DFT results

compound & symmetry & case & theory & formation energy [eV] \\
\hline
CdHg$_{3}$Zn$_{2}$S$_{6}$ & P3m1, No. 156 & neutral point defect S$_\text{Hg}$ (site 3 of 3), 36-atom cell, chemical potentials of the pure elements & PET-OMat-S+D3(BJ) (machine-learned potential) & 1.80 \\